Calculated properties

compound	space group	system	method	atomic volume [Å³ per atom]
In₂B₂As₃Sb	Fmm2, orthorhombic	-	AM05	21.8
Zn₄Ag₄Li	I4/mmm, tetragonal	-	HISS	15.8
AgCuSbO₃	Pc, monoclinic	under 2.5 GPa	DFT-HSE06	13.3
IrMo	Pmma, orthorhombic	-	MACE-MPA-0 (machine-learned potential)	15.0
AlTa₅	Cmmm, orthorhombic	+1.5% strain applied along the [010] axis	DFT-r2SCAN	17.8
Cu₂Pt₃Fe₂	C2/m, monoclinic	-	DFT-HSE06	13.8
Sr2PbSb2	Cmc21	-	MACE-MPA-0 (machine-learned potential)	36.4
AlV₅	C2/m, monoclinic	-	DFT-HSE06	13.5